Calculated properties

| Formula | Symmetry | System | Theory | Remark | Result | lab value |
|---|---|---|---|---|---|---|
| CHf2N3Nb2 | Pm, No. 6 | -0.75% biaxial strain in the (001) plane (hexagonal {0001}) | LDA | - | N(E) within ~0.4 eV of EF 0.307 states/eV per atom | - |
| chalcopyrite ZnGeAs2 | I-42d | neutral Ge vacancy, 32-atom cell, from the pure elements | r2SCAN+D3(BJ) | doubtful: it includes the strain energy of another functional's geometry | defect formation enthalpy ΔHf 3.9 eV | - |
| ruthenium nickel germanide RuNiGe2 | P4/mmm, No. 123 | (110) facet, 4.3 Å slab | r2SCAN | doubtful: it includes the strain energy of another functional's geometry | E_surf 0.8 J/m^2 | - |
| SSeTe2Zn4 | Amm2, No. 38 | neutral missing tellurium atom, relative to the pure elements, supercell of 32 atoms | PET-OMat-S (machine-learned potential) | - | defect formation enthalpy ΔHf 2.9 eV | - |
| delafossite CuAlO2 | R-3m | - | PBEsol | - | cell length a 2.850 angstrom; unit cell dimension c 16.90 angstrom; density 5.135 g cm⁻³; average nearest-neighbor distance 1.865 angstrom; mean Al–neighbor distance (6 nearest neighbors) 1.908 angstrom | a = 2.86 Å (delafossite), density 5.104 g/cm³ (rhombohedral, X-ray) |
| Hf2SSe2Te | P3m1, No. 156 | neutral antisite sulfur on the selenium sublattice (site 1 of 2), relative to the pure elements, supercell of 24 atoms | r2SCAN+D3(BJ) | - | defect formation enthalpy ΔHf -0.5 eV | - |
| GeSb2Se4 | R3m | sheet, 1 layer | LDA | doubtful: the gap is so narrow that the bands may be crossed or inverted | calculated Eg^dir 0.378 eV | - |
| perovskite barium zirconium sulfide | Pnma, No. 62 | (100) facet, 10.6 Å slab | PET-OMat-S (machine-learned potential) | - | E_surf 0.5 J/m^2 | - |
| PtNiSi2 | Pm | neutral Ni vacancy (site 2 of 3), 24-atom cell | r2SCAN | - | mean outward NN displacement Δr around the defect -0.040 angstrom; maximum host-atom displacement Δr_max 0.113 angstrom | - |
| tantalum tungsten silicide Ta2WSi6 | - | (001) slab, t_film ≈ 13 Å, surface ∥ parent {0001}_hex, Nb replacing the outermost Ta | revPBE | - | E_vac − EF 3.7 eV | - |
| α-germanium telluride | R3m, No. 160 | (11-20) facet, 12.5 Å slab | PBE | doubtful: it includes the strain energy of another functional's geometry | E_surf 0.2 J/m^2 | - |
| zinc zirconate (ZnZrO3) | R3c, No. 161 | (11-20) facet, 5.3 Å slab | PBEsol | - | average nearest-neighbor distance 1.951 angstrom; slab thickness d between the centres of the outermost atoms 4.601 angstrom; shortest interatomic distance 1.840 angstrom | - |